First-principles data

Q: What does r2SCAN0 give for CdHg<sub>2</sub>S<sub>3</sub> (Cc, #9)?
A: The computed band gap is 1.69 eV.

Q: What does PBEsol give for ZrPt<sub>2</sub>Ge<sub>3</sub> (I4/mmm, #139)?
A: The computed band gap is 0.00 eV.

Task: estimate the v2-sregTM result for BSe (Fmm2).
Answer: computed band gap 1.97 eV

Task: estimate the vdW-DF2 result for ordered InAs<sub>0.2</sub>Sb<sub>0.8</sub> (R-3m, #166).
Answer: computed band gap 0.00 eV

Q: What does rVV10 give for C20H20AsF6O4S12 (P-1) (at 4 GPa)?
A: The computed band gap is 0.00 eV.

Task: estimate the HSE06 result for ordered Hf<sub>0.5</sub>Ti<sub>1.5</sub>BiP (P3m1, #156).
Answer: computed band gap 0.00 eV

Q: What does HSE06 give for C<sub>5</sub>FeO<sub>5</sub> (C2/c, #15)?
A: The computed band gap is 4.83 eV.

Task: estimate the evGW@r2SCAN result for coesite (SiO<sub>2</sub>) (-1.6% biaxial strain parallel to (010)).
Answer: computed band gap 9.77 eV
In the lab, unstrained SiO2 (phase not stated) shows a band gap of 9.0 eV (indirect).